[r²SCAN-D4/SMD//B3LYP-D4] aqueous cleavage of the Si-Si bond of SiH(OSiH3)2-SiH3 (a cluster model of silicon's native oxide) by HF, 3 further explicit waters, etchant at 1 mol/L, associative path (remark: this method missed its lab check): relative Gibbs energy of the pre-reactive complex (25 °C, separated reactants as zero) = 34.4 kJ mol⁻¹, Gibbs free energy of the first transition state (Si-F bond formation and 2 H transfers) relative to the separated reactants at 25 °C = 42.1 kJ mol⁻¹, ΔG(INT1, adduct) at 25 °C relative to separated reactants = 43.4 kJ mol⁻¹, Gibbs energy change from the separated reactants to transition state 2 (Si–Si bond scission) at 25 °C = 83.9 kJ mol⁻¹, ΔG(separated reactants → Int2) at 25 °C, with the bond cleaved and a new substituent on the central atom = 62.7 kJ mol⁻¹, Gibbs free energy of the product complex relative to the separated reactants at 25 °C = -93.5 kJ mol⁻¹
[DFT (r2SCAN)] rocksalt ZrN (Fm-3m), Al_{Zr} (remark: not checked against measurements): trace of the relaxation volume tensor = -5.9 Å³, rate of change of formation energy with (001) in-plane biaxial tensile strain = 151 meV/%, slope of defect formation energy vs. axial tensile strain, uniaxial stress in the [100] direction = 62 meV/%